Calculated properties

Task: estimate the PET-OMat-S (machine-learned potential) result for Zr3IrGa5 in P-62m.
Answer: elastic constant C44 88.92 GPa, Poisson's ratio (Voigt–Reuss–Hill average) 0.274, speed of sound (longitudinal, polycrystalline) 4.885 km s⁻¹, transverse sound velocity vt of the polycrystalline aggregate 2.725 km s⁻¹ and ΘD (elastic) 346.4 K

Task: estimate the PET-OMAD-S (machine-learned potential) result for TiPdAu in I4mm.
Answer: elastic constant C44 76.31 GPa and Poisson's ratio (Voigt–Reuss–Hill average) 0.370